Task: estimate the HISS result for InGa5AlAs7 in R3m.
Answer: calculated minimum direct band gap 1.442 eV

Q: What does DFT (PBEsol) give for D019 Ni3Sn (biaxially strained by -0.8% in the (10-10) plane)?
A: The lowest q = 0 optical phonon frequency ν_opt (minus sign if imaginary) is 102.5 1/cm.

Task: estimate the LAK result for Cs2SnCl4Br2 in I4/mmm.
Answer: cell volume per atom 32.7 Å^3/atom

Task: estimate the PET-OMAD-S (machine-learned potential) result for ScBiAl2O6 in R3.
Answer: cell volume per atom 10.4 Å^3/atom